Calculated properties

orthorhombic Fe₂DyBaO₅ [#51] by r²SCAN => Néel temperature excluding 4f moments 359 K, magnon bandwidth W 82 meV, maximum spin wave speed c_max 32 km s⁻¹, spin-wave velocity along the slowest direction 9.3 km s⁻¹
triclinic AgSn₄P₆O₂₄ [#2], at T = 300 K by r²SCAN => phonon frequency at which cumulative κ_lat reaches 90% of the total 167 cm-1
BaB2S3O13 [Pnma], at 300 K by r²SCAN => lattice thermal conductivity κL 1.8 W/mK, κL (isotopically pure) 1.8 W/mK, lattice thermal conductivity κL for 100 nm grains 1.5 W/mK, phonon thermal diffusivity Dph 0.93 mm²/s, mode-heat-capacity-weighted average anharmonic linewidth as a percentage of frequency 1.8
tetragonal Sn₂Ba₃O₇ [#139], mobile holes (h⁺) by HSE06 with spin–orbit coupling => maximum power factor divided by relaxation time at 300 K 21 ×10¹⁰ W/(m K² s), maximum power factor divided by relaxation time at 600 K 29 ×10¹⁰ W/(m K² s), maximum power factor divided by relaxation time at 900 K 37 ×10¹⁰ W/(m K² s)
stannite CZGeS, zinc-site manganese, in the growth regime where the defect forms most readily by r2SCAN with HSE06 band edges => defect formation energy ΔHD,q (q = 0, EF = EV) 0.00 eV
interface between NiAl(110) and Si₃N₄(101̄0) (α-silicon nitride type) by r2SCAN+rVV10 with HSE06 band edges => Schottky barrier Φn 4.22 eV
trigonal WAcTmO₆ [#149], tungsten-on-thulium antisite by r2SCAN with HSE06 band edges (remark: further charges may be stable; 4f levels left out) => double acceptor level (-/2-) above Ev 4.52 eV, double acceptor level (-/2-) below Ec 0.16 eV
LuCm(PO4)2 [I-4m2] by r2SCAN with spin–orbit coupling => MCA constant 0.54 MJ/m³, anisotropy energy E_ani 0.49 meV per magnetic atom
monoclinic ZnCu₂SiTeSe₃ [#8] by r²SCAN => one-dimensional r.m.s. amplitude of vibration of copper atoms at 298 K 0.126 angstrom, one-dimensional r.m.s. amplitude of vibration of zinc atoms at 298 K 0.116 angstrom, one-dimensional r.m.s. amplitude of vibration of silicon atoms at 298 K 0.090 angstrom, one-dimensional r.m.s. amplitude of vibration of tellurium atoms at 298 K 0.096 angstrom, one-dimensional r.m.s. amplitude of vibration of selenium atoms at 298 K 0.096 angstrom
monoclinic Mn₈Nb₃Hf [#8] by r²SCAN => energy above the ground-state hull 1 meV atom⁻¹
Cu2ZnGeTe2S2 [C2] by GW (G0W0@r2SCAN) => calculated band-gap energy 0.95 eV
orthorhombic Al₄AuPtSr₂ [#38], 197Au Mössbauer spectrum by r²SCAN => ΔEQ(Au) 1.59 mm/s, Vzz at the Au nucleus 14.3 ×10²¹ V/m², EFG asymmetry (Au) 0.56
ScInSe2 [R-3m], electrons by HSE06 with spin–orbit coupling => Seebeck coefficient S at T = 900 K and doping concentration 1e+18 cm⁻³ 118 uV/K, Seebeck coefficient S at T = 900 K and doping concentration 1e+19 cm⁻³ -186 uV/K
BaMg5Sb4 [P-3m1], holes by HSE06 with spin–orbit coupling => maximum power factor divided by relaxation time at 600 K 10 ×10¹⁰ W/(m K² s), maximum power factor divided by relaxation time at 900 K 18 ×10¹⁰ W/(m K² s)
orthorhombic FeW₃ [#65] by r2SCAN with spin–orbit coupling => MCA constant 0.55 MJ/m³, anisotropy energy E_ani 0.21 meV per magnetic atom
tetragonal TcSr₂O₄ [#139] by r2SCAN with spin–orbit coupling => MCA constant 0.0070 MJ/m³, anisotropy energy E_ani 0.0043 meV per magnetic atom
Ba4GeO [C2/c] by r²SCAN => magnetization M 0.00 μB per atom
rhombohedral GeTe(112̄0) grown on rhombohedral InF₃(101̄4) by r2SCAN+rVV10 with HSE06 band edges => Ev(GeTe) - Ev(InF₃) 5.82 eV, Ec(GeTe) - Ec(InF₃) -0.02 eV
tetragonal GaRuCo₂C [#123] by r2SCAN with spin–orbit coupling => orbital moment per Co atom (M ∥ c) 0.013 μB
monoclinic ZnSiAsP [#9] by r²SCAN => m_pol (holes) 0.33 m₀
Pd3Pt4In [I4/mmm] by r²SCAN => Vzz at the Pt nucleus -3.16 ×10²¹ V/m², EFG asymmetry (Pt) 0.04
orthorhombic AuCu₄Mn [#65] by r2SCAN with spin–orbit coupling => local orbital moment on Mn for spin quantisation along the a axis 0.002 μB, m_orb(Mn) for M ∥ b -0.006 μB
La2CrNi3As4 [P-4m2] by r²SCAN => energy above the ground-state hull 54 meV atom⁻¹
NiAs-type lanthanum monoiodide by r2SCAN+rVV10 => magnetization M 0.00 μB per atom